Computed values

Q: What does transition-state theory on r2SCAN+rVV10 (no better than guessing on published processes) give for the initial uptake of MoF6 with no inhibitor on bare cubic TaN(100), distorted versus amorphous Si3N4 with 4.3 NH2 and 4.3 NH per nm² (at 10 Pa precursor) (remark: this method missed its lab check on sticking probabilities; first steps on ideal surfaces, not a film's selectivity; one patch of a glass that a learned potential made; the slab has a lower form; this approach missed its lab check on selectivity; uptake on TaN(100) may be too high)?
A: The log10(rate on TaN(100) / rate on Si3N4) at 250 °C is 0.2, the log10(rate on TaN(100) / rate on Si3N4) at 400 °C is 1.0 and the log10(rate on TaN(100) / rate on Si3N4) at 550 °C is 1.7.